Calculated properties

crystal, system, method, remark, "log10 of the reverse rate constant in s⁻¹ at 300 °C, per site at unit coverages"
reaction NH₃* + F* → NH₂* + HF* on Ir(211) precovered with 12.8 F per nm², surface cell area 1.09 nm², harmonic transition-state theory on RPBE//rev-vdW-DF2, "the layer rearranges into a higher form than its reference, and a lower one may exist; an adsorbed state may be short-lived", 10.7